Calculated properties

Calculations on the vapor-phase ligand metathesis of Ti(CH3)Cl3 with SiH(CH3)3 giving TiHCl3 and Si(CH3)4 with ωB97X-D3(BJ) yield a r(Ti–C) of the reacting bond in the first reactant of 2.01 angstrom, a Ti–C Mayer bond order in the first reactant (reacting bond) of 1.20, a Hirshfeld atomic charge on titanium in reactant 1 of 0.45 e, a length of the reacting Si–H bond in the second reactant of 1.49 angstrom, a Mayer bond order of the reacting Si-H bond in the second reactant of 0.94 and a Si Hirshfeld charge (reactant 2) of 0.36 e.